Simulation summary

a-SiO2/a-InGaZnO4 stack, In atom (bonded to 4 O at 2.02 to 2.19 Å and 1 N at 2.28 Å; bonded to the added N; 0.1 Å into the amorphous InGaZnO4 from the interface) at an O vacancy with added N (charge +1; 0.3 Å into the amorphous InGaZnO4 from the interface) in a stack by r²SCAN ΔSCF on HSE06 geometries (remark: atoms' shifts narrowly missed their lab check; one small model of the interface; includes a wider rearrangement of the stack) => In 3d BE shift (reference: mean peak position inside the amorphous InGaZnO4, defect absent) 0.44 eV
In-Ga-Zn oxide (amorphous, 3:1:2 metal atomic ratio), In atom (with a share of the trapped electrons; neighbours O at 2.10, 2.14, 2.21 and 2.22 Å; nearest metal Zn at 3.10 Å; 1.92 Å from the defect) at an O vacancy (charge 0; the missing O was bonded to 3 In; nearest metals In at 1.9 Å, In at 1.9 Å, In at 2.3 Å, Zn at 3.5 Å and Zn at 3.5 Å) by HSE06 ΔSCF on r²SCAN geometries (remark: not checked against measurements; a learned potential made the glass) => ΔBE(In 3d) relative to the In mean in the defect-free film -0.34 eV
amorphous In-Ga oxide (In:Ga = 1:2), In atom (with a share of the trapped electrons; neighbours O at 2.15, 2.21, 2.28 and 2.63 Å; nearest metal In at 2.77 Å; 3.51 Å from the defect) at interstitial H (charge -1; as a hydroxyl; nearest metals Ga at 2.4 Å, Ga at 2.4 Å, Ga at 2.5 Å, Ga at 2.7 Å and In at 2.9 Å) by r²SCAN ΔSCF (remark: not checked against measurements; a learned potential made the glass; metals trap two of the electrons, and in HSE06 such forms are almost never as stable as charge +1; includes a lasting rearrangement of the glass; without the cell's charged background, about 0.2 eV higher per unit of positive charge) => ΔBE(In 3d) relative to the In mean in the defect-free film -0.34 eV
amorphous In-Ga-Zn oxide (In:Ga:Zn = 2:1:1), In atom (neighbours O at 2.10, 2.14, 2.15, 2.16 and 2.17 Å; nearest metal Zn at 3.14 Å; 3.8 Å from the defect) at interstitial H (charge +1; as a hydroxyl; nearest metals Zn at 2.5 Å, In at 2.6 Å, Zn at 2.7 Å, Ga at 2.9 Å and Zn at 2.9 Å) by LAK ΔSCF on r²SCAN geometries (remark: not checked against measurements; a learned potential made the glass; includes a lasting rearrangement of the glass; without the cell's charged background, about 0.2 eV higher per unit of positive charge) => ΔBE(In 3d) relative to the In mean in the defect-free film 0.11 eV
In-Ga-Zn oxide (amorphous, 3:2:1 metal atomic ratio), In atom (with a share of the trapped electrons; neighbours O at 2.16, 2.19, 2.26 and 2.38 Å; nearest metal In at 3.12 Å; 3.23 Å from the defect) at interstitial H (charge -1; as a hydroxyl; nearest metals Ga at 2.5 Å, In at 2.6 Å, Zn at 2.6 Å, Zn at 3.0 Å and In at 3.1 Å) by HSE06 ΔSCF on r²SCAN geometries (remark: not checked against measurements; a learned potential made the glass; it may ionize in a larger cell; metals trap two of the electrons, and in HSE06 such forms are almost never as stable as charge +1; includes a lasting rearrangement of the glass; without the cell's charged background, about 0.2 eV higher per unit of positive charge) => ΔBE(In 3d) relative to the In mean in the defect-free film -0.48 eV
amorphous In-Zn oxide (In:Zn = 1:1), In atom (neighbours O at 2.08, 2.11, 2.27, 2.28, 2.28 and 2.39 Å; nearest metal Zn at 3.12 Å; 3.11 Å from the defect) at interstitial H (charge +1; as a hydroxyl; nearest metals Zn at 2.5 Å, In at 2.6 Å, In at 2.6 Å, In at 2.7 Å and In at 3.1 Å) by r²SCAN ΔSCF (remark: not checked against measurements; a learned potential made the glass; includes a lasting rearrangement of the glass; without the cell's charged background, about 0.2 eV higher per unit of positive charge) => ΔBE(In 3d) relative to the In mean in the defect-free film 0.28 eV
amorphous ternary oxide containing indium and gallium in a mole ratio of 2 to 1, In atom (with a share of the trapped electrons; neighbours O at 2.10, 2.15, 2.24 and 2.41 Å; nearest metal In at 2.81 Å; 2.6 Å from the defect) at interstitial H (charge -1; as a hydroxyl; nearest metals Ga at 2.4 Å, In at 2.5 Å, In at 2.6 Å, In at 2.6 Å and In at 2.9 Å) by LAK ΔSCF on r²SCAN geometries (remark: not checked against measurements; a learned potential made the glass; it may ionize in a larger cell; metals trap two of the electrons, and in HSE06 such forms are almost never as stable as charge +1; without the cell's charged background, about 0.2 eV higher per unit of positive charge) => ΔBE(In 3d) relative to the In mean in the defect-free film -0.72 eV
monoclinic HfO2 (space group P21/c), In on Hf's site next to S on O's site, charge +3, on the O site with 4 Hf at 2.14 to 2.25 Å, atom: In with 6 O at 2.04 to 2.46 Å and 1 S at 2.59 Å, part of the defect by PBEsol ΔSCF on r²SCAN geometries (remark: such values missed their lab check, which had only other elements) => In 3d core-level shift with respect to In_Hf in the -1 charge state 0.87 eV